DFT results

PBEsol gives K5PS [P4/mmm] (remark: without LO-TO splitting) an ω<sub>max</sub>(Γ) of 184 cm-1.